Compound  Case  Method  Remark  Si 2p3/2 binding energy (referenced to the vacuum level of the adsorbate-free surface, calibrated to one measured line) [eV]  Si 2p3/2 BE shift from the substrate signal [eV]
Cl-terminated Si(100)-(2×1) (one Cl per dimer atom)  surface Si atom (bonded to 3 Si, and to I of the adsorbate; 1.9 Å below the adsorbate-free surface's top heavy atom) beside reacted TiI4 (split into ClI3Ti (with Cl from the slab, with no bond to the surface) and I (on Si)), surface coverage 0.85 nm⁻²  HSE06 ΔSCF on r²SCAN+rVV10 geometries  its lab check passed, but had no case like this; other products may be lower  105.70  0.63